Simulation summary

Formula, Space group, Functional, Remark, Result, expt.
tetragonal Ti2Y2O5S2, #139, r²SCAN, -, elastic modulus c11 267 GPa; elastic modulus c12 87.8 GPa; elastic modulus c13 100 GPa; elastic modulus c33 183 GPa; elastic modulus c44 50.7 GPa; elastic modulus c66 112 GPa, -
trigonal AlPdNiZr, #164, r²SCAN, -, ⟨q_Bader⟩(Zr) 1.69 e; ⟨q_Bader⟩(Ni) -1.55 e; ⟨q_Bader⟩(Pd) -1.72 e; ⟨q_Bader⟩(Al) 1.58 e, -
monoclinic VMnCa2O6, #11, r2SCAN+U, -, main component V_zz of the EFG tensor at Mn -2.67 ×10²¹ V/m²; Mn-site field-gradient asymmetry parameter 0.15; modulus of the manganese nuclear quadrupole coupling e²Qq/h 21.3 MHz; highest ν_NQR(Mn) 6.36 MHz; main component V_zz of the EFG tensor at V -6.06 ×10²¹ V/m²; V-site field-gradient asymmetry parameter 0.29, -
rhombohedral W2P3O12, #148, r2SCAN+U, -, E_form -2.33 eV/atom, -
monoclinic UO8I2, #14, r²SCAN, -, energy above hull (E_hull) 0.0 meV per atom; E_coh 4.16 eV/atom; crystal density 5.75 g cm⁻³; ΔH_f (incl. SOC) -1.371 eV/atom, UO8I2 (orthorhombic): density 5.2 g/cm³; UO8I2 (phase not stated): formation enthalpy -1461.3 kJ/mol (298.15 K)
trigonal SnGa2Au2La, #164, r²SCAN, -, density of states at the Fermi energy 0.38 per eV per atom, -
Am6MoO12, R-3, r²SCAN, -, absolute value of the spin moment μ_S at the Am site (SOC included) 5.06 μB; absolute value of the spin moment μ_S at the Mo site (SOC included) 0.41 μB; total spin moment M_spin with spin–orbit coupling (SOC) 35.00 μB per formula unit, -
monoclinic RbBaSiO4H, #4, r²SCAN, -, electron effective mass in a direction tilted 12 degrees from the c axis 0.44 mₑ; m_e* along b 0.49 mₑ; effective mass of electrons at an angle of 12° to the normal of the (100) plane 0.53 mₑ, -
trigonal Cu2Ni2Sr3P4, #164, HSE06, -, calculated band gap 0.00 eV, -
triclinic C17H14N2O3, #2, r2SCAN+rVV10 shifted to the HSE06 gap, -, refractive index extrapolated to infinite wavelength 1.83; clamped-ion dielectric permittivity ε(∞) 3.36; 589 nm refractive index 1.89; optical birefringence (λ → ∞) 0.367; birefringence Δn at 589 nm 0.417; Abbe no. 17, -
triclinic TiCaS3, #1, r²SCAN, -, elastic modulus c11 102 GPa; elastic modulus c12 19.0 GPa; elastic modulus c13 11.7 GPa; elastic modulus c22 65.3 GPa; elastic modulus c23 25.9 GPa; elastic modulus c33 64.7 GPa, -
Ga2Te3, Cc, r2SCAN+rVV10, -, occupied Te 5p band center relative to the valence band maximum -2.74 eV, -
alpha-GaGeTe, -, r2SCAN+rVV10, -, modulus of the germanium nuclear quadrupole coupling e²Qq/h 12.8 MHz; highest ν_NQR(Ge) 2.14 MHz; main component V_zz of the EFG tensor at Te -17.2 ×10²¹ V/m²; Te-site field-gradient asymmetry parameter 0.00, -
MnNiNd2O6 double perovskite, -, r2SCAN+U, 4f levels left out; 4f moments left out, hydrostatic pressure coefficient of the energy gap 8.8 meV/GPa; calculated V(dE_g/dV) -1.54 eV; d ln μ/d ln V of the magnetic moment μ 0.24; bulk modulus −V(∂P/∂V) 174 GPa, -
trigonal CaBa3Sb2O9, #164, r2SCAN shifted to the HSE06 gap, -, photon energy at which the direct absorption coefficient reaches 1 μm⁻¹ 3.42 eV; calculated optical absorption onset relative to E_g 0.65 eV; photon energy at which the direct absorption coefficient reaches 10 μm⁻¹ 4.72 eV; direct optical absorption coefficient α at λ = 589 nm 0.00 per μm; ideal solar conversion efficiency of a 0.5 micron thick PV cell without phonon-assisted absorption 1.5 %, -
rhombohedral AgTl3Cs2F12, #166, r²SCAN, -, minimum Tl–F interatomic distance 2.08 Å; minimum Ag–F interatomic distance 2.47 Å; minimum Cs–F interatomic distance 3.09 Å, -